DFT results

Compound & System & Functional & Remark & Result \\
\hline
normal Si-Si bond near the interface between nitrided SiO$_{2}$ and Si(001) & 1.2 Å into the Si from interface 1, total charge 0, reaction: Si-Si + H2 → Si-H + H-Si & r²SCAN+rVV10 + transition-state theory with a kT/h prefactor & one path at one site in one model; not checked against measurements & log10(k$_{f}$/s⁻¹) with zero-point energy correction at 125 °C -14.3; log10(k$_{f}$/s⁻¹) with zero-point energy correction at 400 °C -3.0; zero-point-corrected log10 of the reverse reaction rate in s⁻¹ at 125 °C -0.5; zero-point-corrected log10 of the reverse reaction rate in s⁻¹ at 400 °C 5.2 \\
SiO$_{2}$/Si$_{0.75}$Ge$_{0.25}$(001) strained to Si & Si dangling bond (backed by two Si and one Ge, a model of the Pb1 centre) near the interface, 1.0 Å into the Si0.75Ge0.25 from interface 1, total charge 0, reaction: Si• + HF → Si-F + H & HISS + transition-state theory with a kT/h prefactor & one path at one site in one model; a route with other bond changes is lower; an end point may not be fully relaxed; more than one step, with one saddle converged; the path dips below its start; not checked against measurements & log10(k$_{f}$/s⁻¹) with zero-point energy correction at 125 °C -10.5; log10(k$_{f}$/s⁻¹) with zero-point energy correction at 400 °C -0.7 \\
Si dangling bond bonded to two C atoms and one N atom near the interface between nitrided SiO$_2$ and 4H-SiC(11-20) & 0.6 Å into the 4H-SiC from interface 1, total charge 0, reaction: Si-H + NH3 → Si-NH2 + H2 & RPBE + transition-state theory with a kT/h prefactor & one path at one site in one model; not checked against measurements & log10(k$_{f}$/s⁻¹) with zero-point energy correction at 125 °C -26.1; log10(k$_{f}$/s⁻¹) with zero-point energy correction at 400 °C -9.9; zero-point-corrected log10 of the reverse reaction rate in s⁻¹ at 125 °C -37.6; zero-point-corrected log10 of the reverse reaction rate in s⁻¹ at 400 °C -16.7 \\
silicon dangling bond with three silicon back bonds near the interface of HfO$_{2}$ on SiO$_{2}$/Si(001) & 0.6 Å into the Si from interface 4, the lower (001) face of Si against SiO2, total charge 0, reaction: Si-F + H2O → Si-OH + HF & RPBE + transition-state theory with a kT/h prefactor & one path at one site in one model; not checked against measurements & log10(k$_{f}$/s⁻¹) with zero-point energy correction at 125 °C -2.3; log10(k$_{f}$/s⁻¹) with zero-point energy correction at 400 °C 4.2; zero-point-corrected log10 of the reverse reaction rate in s⁻¹ at 125 °C 1.7; zero-point-corrected log10 of the reverse reaction rate in s⁻¹ at 400 °C 6.5 \\
a Si dangling bond (backed by two Ge and one Si) near the interface of HfO2/SiO2 on Si0.75Ge0.25(001) strained to Si & 0.6 Å into the Si0.75Ge0.25 from interface 4, the lower (001) face of Si0.75Ge0.25 against SiO2, total charge 0, reaction: Si-H + HF → Si-F + H2 & HISS + transition-state theory with a kT/h prefactor & one path at one site in one model; not checked against measurements & log10(k$_{f}$/s⁻¹) with zero-point energy correction at 125 °C -9.2; log10(k$_{f}$/s⁻¹) with zero-point energy correction at 400 °C 0.1 \\
near-interfacial regular In-O bond in model 2 of the amorphous SiO$_{2}$/InGaZnO$_{4}$ stack, both layers being amorphous & 0.4 Å into the amorphous SiO2 from interface 1, total charge 0, reaction: among the atoms of In-O + H2, a step that breaks H-H and forms In-H and O-H & HISS + transition-state theory with a kT/h prefactor & one path at one site in one model; a more direct path may be much lower; not checked against measurements & log10(k$_{f}$/s⁻¹) with zero-point energy correction at 125 °C -8.3; log10(k$_{f}$/s⁻¹) with zero-point energy correction at 400 °C 0.6; zero-point-corrected log10 of the reverse reaction rate in s⁻¹ at 125 °C 9.8; zero-point-corrected log10 of the reverse reaction rate in s⁻¹ at 400 °C 11.3 \\
normal Ge-Ge bond near the interface between nitrided GeO$_{2}$ and Ge(001) & 1.1 Å into the Ge from interface 2, total charge 0, reaction: among the atoms of Ge-Ge + HF, a step that breaks Ge-Ge and F-H and forms Ge-H, Ge-H and Ge-F & r²SCAN+rVV10 + transition-state theory with a kT/h prefactor & one path at one site in one model; a more direct path may be much lower; not checked against measurements & log10(k$_{f}$/s⁻¹) with zero-point energy correction at 125 °C -6.8; log10(k$_{f}$/s⁻¹) with zero-point energy correction at 400 °C 1.5; zero-point-corrected log10 of the reverse reaction rate in s⁻¹ at 125 °C -0.9; zero-point-corrected log10 of the reverse reaction rate in s⁻¹ at 400 °C 5.0 \\
near-interface V_N, Si$_{3}$N$_{4}$ on the polar faces of GaN & 1.5 Å into the amorphous Si3N4 from interface 1, the Ga face, (0001), of GaN against Si3N4, total charge +1, reaction: the N vacancy + H2 → 2 H on its cations & r²SCAN + transition-state theory with a kT/h prefactor & one path at one site in one model; the bonds that change differ from those named; not checked against measurements & log10(k$_{f}$/s⁻¹) with zero-point energy correction at 125 °C 7.7; log10(k$_{f}$/s⁻¹) with zero-point energy correction at 400 °C 10.1; zero-point-corrected log10 of the reverse reaction rate in s⁻¹ at 125 °C 1.6; zero-point-corrected log10 of the reverse reaction rate in s⁻¹ at 400 °C 6.4 \\
V_O near the a-Al$_{2}$O$_{3}$/a-InGa$_{3}$Zn$_{2}$O$_{8}$ interface & 1.7 Å into the amorphous InGa3Zn2O8 from interface 2, total charge +1, reaction: H in the O vacancy → the vacancy + H on a nearby anion & r²SCAN + transition-state theory with a kT/h prefactor & one path at one site in one model; an end point may not be fully relaxed; not checked against measurements & log10(k$_{f}$/s⁻¹) with zero-point energy correction at 125 °C -7.7; log10(k$_{f}$/s⁻¹) with zero-point energy correction at 400 °C 1.0 \\
dangling bond of Si3≡Si• type near the Si(001)/Si$_{2}$N$_{2}$O interface & 1.0 Å into the Si from interface 2, total charge 0, reaction: Si-H + HF → Si-F + H2 & r²SCAN+rVV10 + transition-state theory with a kT/h prefactor & one path at one site in one model; the bonds that change differ from those named; not checked against measurements & log10(k$_{f}$/s⁻¹) with zero-point energy correction at 125 °C -5.4; log10(k$_{f}$/s⁻¹) with zero-point energy correction at 400 °C 2.3; zero-point-corrected log10 of the reverse reaction rate in s⁻¹ at 125 °C -13.2; zero-point-corrected log10 of the reverse reaction rate in s⁻¹ at 400 °C -2.3 \\